Calculated properties

With HSE06, we obtain for tetragonal Cd1 Mg1 S1 Se1 in #109 a calculated smallest direct gap of 2.041 eV.